## MnLi5Cl7 in P2/m
r2SCAN+U+rVV10 results
calculated density: 2.31 g/cm^3

## Cs2Be2PtSe4 in Cmc21
r2SCAN+rVV10 results
calculated density: 5.73 g/cm^3
energy above the lowest-energy combination of other phases: 10 meV atom⁻¹
cohesive energy of the solid: 3.93 eV atom⁻¹

## ordered K1.5Na0.5O in P4_2/mcm
r2SCAN results
calculated density: 2.26 g/cm^3
cohesive energy of the solid: 2.71 eV atom⁻¹

## NiCoLiSi in F-43m
r2SCAN results
calculated density: 6.20 g/cm^3
energy above the lowest-energy combination of other phases: -26 meV atom⁻¹
cohesive energy of the solid: 4.32 eV atom⁻¹
total DOS at the Fermi energy: 0.27 per eV per atom